Computed values

formula, symmetry, case, method, result
2H-WSe₂, P6₃/mmc, +6.75% shear strain between [1-100] and [11-20], SevenNet-l3i5+D3(BJ) (machine-learned potential), strain energy Es 11.87 meV/atom; σ_shear 2.814 GPa
yttrium scandium aluminum nitride YScAlN₃, P3m1, +2.4% uniaxial strain along [1-100], r2SCAN meta-GGA, strain energy Es 4.909 meV/atom; uniaxial normal stress (compression negative) 5.671 GPa
AgCNS, Pnnm, +1.5% biaxial strain in the (001) plane, MACE-MPA-0 (machine-learned potential), strain energy Es 0.881 meV/atom; ⟨σ∥⟩ (tension positive) 0.413 GPa
strontium hafnium oxide Sr₂HfO₄, Pbam, "+3% biaxial strain in the (001) plane, other dimensions held", DFT (PBEsol), strain energy Es 21.21 meV/atom; ⟨σ∥⟩ (tension positive) 7.192 GPa
wurtzite-derived Mg₂PN₃, -, -2% biaxial strain in the (100) plane, TM, strain energy Es 7.702 meV/atom; ⟨σ∥⟩ (tension positive) -5.512 GPa
CdZnSi₂As₄, I4̄, "+2% biaxial strain in the (100) plane, other dimensions held", PET-MAD-S 1.6 (machine-learned potential), strain energy Es 8.088 meV/atom; ⟨σ∥⟩ (tension positive) 2.714 GPa
potassium gold oxide KAuO₂, Cmcm, +1.5% biaxial strain in the (001) plane, optPBE-vdW, strain energy Es 1.333 meV/atom; ⟨σ∥⟩ (tension positive) 0.940 GPa
scandium indium aluminum nitride ScInAl₂N₄, R3̄m, -1.2% biaxial strain in the (0001) plane, r2SCAN meta-GGA, strain energy Es 5.516 meV/atom; ⟨σ∥⟩ (tension positive) -7.107 GPa